Calculated properties

| formula | symmetry | case | theory | result |
|---|---|---|---|---|
| Ga3As2N | Cmc21 | - | PET-MAD-S 1.6 (machine-learned potential) | formation energy -0.36 eV/atom |
| Ti8Ta | #139 | - | r²SCAN | volume 17.4 Å³/atom |
| chalcopyrite cadmium tin arsenide | #122 | manganese replacing cadmium, 1 out of 8 | GGA-PBEsol | net spin moment of the cell 4.926 μB; largest spin moment on one atom 3.989 μB |
| BaSrSb2H2 | #1 | - | GGA-PBEsol | calculated band gap 0.00 eV |
| Sc4IrCu2Al(10-10) slab | #166 | slab thickness = 6.6 Å | HSE | work function 3.51 eV |
| SrZnSn2 | #11 | - | PET-MAD-S 1.6 (machine-learned potential) | lowest optical phonon at the zone centre (negative if imaginary) 48.34 cm⁻¹ |
| AuSnBi(110) slab | #216 | slab thickness = 7.2 Å | r²SCAN+SOC | density of states within about 0.2 eV of the Fermi level 0.315 states/eV per atom |
| Nb6NiCu(100) slab | #139 | slab thickness = 11.6 Å | HISS | work function 4.38 eV |